When an O atom (bonded to 1 In and 2 Ga; 3.11 Å from the defect) at an O vacancy (charge 0; the missing O was bonded to 2 In, 1 Ga and 1 Zn; nearest metals Ga at 1.5 Å, Zn at 2.2 Å, In at 2.3 Å, In at 2.8 Å and Ga at 3.3 Å) in amorphous InGaZnO4 quenched at 270 K/ps is calculated with r2SCAN meta-GGA (remark: not checked against measurements; a learned potential made the glass; with the core hole its sign may differ), the O 1s binding energy shift in the initial-state approximation, relative to the O mean in the pristine film is -0.12 eV and the ΔE_B(O 1s, initial state) with respect to the same site in the defect-free cell is -0.29 eV.
When an O atom (bonded to 3 Ga; 3.56 Å from the defect) at interstitial H (charge -1; as H on metal; nearest metals Ga at 1.7 Å, In at 1.7 Å, Ga at 2.6 Å, In at 2.9 Å and In at 3.4 Å) in amorphous In-Ga mixed oxide with a molar In-to-Ga ratio of 3:1 is calculated with r2SCAN meta-GGA (remark: not checked against measurements; a learned potential made the glass; usually not the lowest form at this charge; includes a lasting rearrangement of the glass; without the cell's charged background, about 0.2 eV higher per unit of positive charge; with the core hole its sign may differ), the O 1s binding energy shift in the initial-state approximation, relative to the O mean in the pristine film is 0.20 eV and the ΔE_B(O 1s, initial state) with respect to the same site in the defect-free cell is -0.30 eV.